{"formula": "AsNiSc", "sg": "#216", "case": "same cell size and shape as ScPdAs", "xc": "r²SCAN", "mean distance to the nearest neighbour [Å]": 2.643, "mean distance from the Ni site to its 8 nearest neighbours [Å]": 2.643}
{"formula": "B3 BeTe", "case": "applied [110]–[001] shear of +4.5%", "xc": "r²SCAN", "mean distance to the nearest neighbour [Å]": 2.422, "shortest distance from Be to its first shell of neighbours [Å]": 2.422, "longest distance from Be to its first shell of neighbours [Å]": 2.480}
{"formula": "CsNbO3", "sg": "#99", "case": "same cell size and shape as TlNbO3", "xc": "HSE06", "mean distance to the nearest neighbour [Å]": 2.072, "mean distance from the Cs site to its 8 nearest neighbours [Å]": 2.972}
{"formula": "LiTaIrIn", "sg": "F-43m", "case": "on the lattice of LiTaIrAl", "xc": "r²SCAN", "mean distance to the nearest neighbour [Å]": 2.654, "mean distance from the In site to its 8 nearest neighbours [Å]": 2.654}
{"formula": "Al3PdPt2", "sg": "#123", "case": "same cell size and shape as PdNi2Al3", "xc": "r²SCAN", "mean distance to the nearest neighbour [Å]": 2.533, "mean distance from the Pt site to its 8 nearest neighbours [Å]": 2.544}
{"formula": "IrTa2", "sg": "#139", "case": "same cell size and shape as Zr2Ir", "xc": "r²SCAN", "mean distance to the nearest neighbour [Å]": 2.894, "mean distance from the Ta site to its 14 nearest neighbours [Å]": 3.129}
{"formula": "H6LiNa2Rh", "sg": "#164", "case": "+1.6% equibiaxial strain in (0001), other strain components zero", "xc": "HSE06", "mean distance to the nearest neighbour [Å]": 1.837, "shortest distance from Na to its first shell of neighbours [Å]": 2.383, "longest distance from Na to its first shell of neighbours [Å]": 2.670}
{"formula": "GeIO6Sc", "sg": "#149", "case": "same cell size and shape as ScPbIO6", "xc": "HSE06", "mean distance to the nearest neighbour [Å]": 1.990, "mean distance from the Ge site to its 6 nearest neighbours [Å]": 2.545}
{"formula": "As2S3", "sg": "#31", "case": "same cell size and shape as P2S3", "xc": "rVV10", "mean distance to the nearest neighbour [Å]": 2.322, "mean distance from the As site to its 3 nearest neighbours [Å]": 2.339}
{"formula": "Hg2MgS3", "sg": "#9", "case": "uniaxial [010] strain of +3.6%, laterally clamped", "xc": "HSE06", "mean distance to the nearest neighbour [Å]": 2.517, "shortest distance from Hg to its first shell of neighbours [Å]": 2.583, "longest distance from Hg to its first shell of neighbours [Å]": 2.597}
{"formula": "GaInO3", "sg": "#54", "case": "same cell size and shape as BiGaO3", "xc": "r²SCAN", "mean distance to the nearest neighbour [Å]": 1.937, "mean distance from the In site to its 4 nearest neighbours [Å]": 2.166}
{"formula": "Pb3Se2Te", "sg": "#44", "case": "same cell size and shape as Hg3Se2Te", "xc": "r²SCAN", "mean distance to the nearest neighbour [Å]": 2.856, "mean distance from the Pb site to its 4 nearest neighbours [Å]": 2.975}